DFT results

the aqueous conversion of [SiF5(H2O)]⁻ (octahedral, singlet) to [SiF5]⁻ (trigonal bipyramidal, singlet), balanced by liquid water
functional: PBE0-D3(BJ)/SMD//B3LYP-D4 with no outer waters
remark: not checked against measurements
standard-state Gibbs free energy change (25 °C): -12.4 kJ/mol